Simulation summary

According to HSE06, a dangling bond on a Si atom bound to one other Si and two O atoms in the vicinity of the SiO2 interface on (110) Si0.75Ge0.25 pseudomorphic to Si (in the amorphous SiO2, 1.4 Å away from interface 1) (remark: one site in one model; one charge is only metastable; this method missed its lab check) has a (0/-1) charge transition level above the VBM of Si0.75Ge0.25 of 1.23 eV, a distance below the Si0.75Ge0.25 CBM of the Fermi level at which charge states 0 and -1 have equal formation energy of -0.34 eV, a 0/-1 trap level above the valence band edge of amorphous SiO2 of 5.04 eV and an E_CBM(a-SiO2) − ε(0/-1) of 2.43 eV.